[rev-vdW-DF2] TaHf₄S₆Te₄ [P3̄m1], substitutional I on the Te site (site 2 of 2), 1 of 16 replaced: average DOS within approximately ±0.4 eV of the Fermi level = 0.361 states/eV per atom
[WC] IrNa₂O₃ [C2/m], substitutional Bi on the Ir site, 25% Bi substitution: average DOS within approximately ±0.4 eV of the Fermi level = 0.382 states/eV per atom, spin polarization P close to the Fermi level = -28.86 %, net spin magnetisation per cell = 1.966 Bohr magnetons, maximum site-projected spin moment = 0.479 Bohr magnetons
[r²SCAN] Ni₂HfCaC₂ [P4̄m2], neutral Hf vacancy, 24 atoms per supercell: average DOS within approximately ±0.4 eV of the Fermi level = 0.413 states/eV per atom
[PBE] rutile-type RhO₂, neutral Rh vacancy, 24 atoms per supercell: average DOS within approximately ±0.4 eV of the Fermi level = 0.672 states/eV per atom
[r²SCAN] ordered Sn₀.₄Si₀.₆ [Cm]: average DOS within approximately ±0.4 eV of the Fermi level = 0.117 states/eV per atom
[LDA] NbWSe2Te2 [P3m1], As substituting for Se (next to 3 Nb), 25% As (remark: doubtful: the average over energy may be far from the value at the Fermi level itself, and can even change the other way): average DOS within approximately ±0.4 eV of the Fermi level = 0.479 states/eV per atom
[vdW-DF-C09] AuPd [R3̄m], substitutional Ag on the Au site, biaxially strained by +0.8% in the (0001) plane ({111} in cubic notation), 25% replaced by silver (remark: doubtful): average DOS within approximately ±0.4 eV of the Fermi level = 0.564 states/eV per atom
[r²SCAN] Pt2TiAl6 [C2/m]: average DOS within approximately ±0.4 eV of the Fermi level = 0.551 states/eV per atom
[rSCAN] Sb₂AsS₂ [C2/m], neutral Sb vacancy (5-fold site), 30 atoms per supercell: average DOS within approximately ±0.4 eV of the Fermi level = 0.321 states/eV per atom
[r²SCAN] MoTiS₂Se₂ [P6̄m2]: average DOS within approximately ±0.4 eV of the Fermi level = 0.347 states/eV per atom
[revPBE] Al₇Ni₆Ru [P4/mmm]: average DOS within approximately ±0.4 eV of the Fermi level = 0.460 states/eV per atom
[optB88-vdW] Mo₃NbS₈ [P6̄m2], neutral Mo vacancy (site 1 of 2), 36 atoms per supercell (remark: doubtful): average DOS within approximately ±0.4 eV of the Fermi level = 0.413 states/eV per atom
[PBEsol] CuZrSi₂ [P4/nmm], substitutional Hf on the Zr site, 12.5% Hf substitution: average DOS within approximately ±0.4 eV of the Fermi level = 0.393 states/eV per atom
[AM05] Zr₂HfN₃ [P3̄m1], neutral Hf vacancy, 24 atoms per supercell (remark: doubtful): average DOS within approximately ±0.4 eV of the Fermi level = 0.250 states/eV per atom
[LDA] orthorhombic PtSi [Pnma], neutral B interstitial, 32-atom cell: average DOS within approximately ±0.4 eV of the Fermi level = 0.274 states/eV per atom
[PBE+D3(BJ)] Si₇C [P4̄3m], substitutional P on the Si site (next to 1 C), 1 of 28 replaced: average DOS within approximately ±0.4 eV of the Fermi level = 0.125 states/eV per atom
[r²SCAN] rock-salt YSe, substitutional P on the Se site, 25% P substitution (remark: doubtful): average DOS within approximately ±0.4 eV of the Fermi level = 0.411 states/eV per atom
[PBE+D3(BJ)] VTiS₂Se₂ [P3m1], substitutional Cl on the S site (next to 3 Ti), 12.5% Cl substitution: average DOS within approximately ±0.4 eV of the Fermi level = 0.470 states/eV per atom, spin polarization P close to the Fermi level = -12.21 %, net spin magnetisation per cell = 2.807 Bohr magnetons, maximum site-projected spin moment = 0.789 Bohr magnetons
[r²SCAN] Zr4WC5 [R-3m]: average DOS within approximately ±0.4 eV of the Fermi level = 0.213 states/eV per atom
[LDA] ordered Zr₀.₅Ti₀.₅SSe [P3̄m1], neutral S antisite on the Se site, 24 atoms per supercell (remark: doubtful): average DOS within approximately ±0.4 eV of the Fermi level = 0.285 states/eV per atom
[LDA] Sn2Ge3 [Cm], Al substituting for Ge (site 6 of 6), 1 in 18: average DOS within approximately ±0.4 eV of the Fermi level = 0.127 states/eV per atom
[r²SCAN] Al₄CuRu [I422]: average DOS within approximately ±0.4 eV of the Fermi level = 0.451 states/eV per atom
[r²SCAN] AuTl2 [I4/mcm], neutral Au vacancy, 24-atom cell: average DOS within approximately ±0.4 eV of the Fermi level = 0.442 states/eV per atom
[PBEsol] Ta2WMoP4 [Amm2], As substituting for P (next to 1 Mo, 4 Ta and 1 W), 1 in 12: average DOS within approximately ±0.4 eV of the Fermi level = 0.337 states/eV per atom